rhombohedral Ga₆InN₇ (R3m) by GGA-PBEsol => volume 12 Å³ per atom
monoclinic Ga₂Ca₃As₄ (C2/c) by r2SCAN+SOC => reciprocal of the direction-averaged inverse hole effective mass 0.234 m₀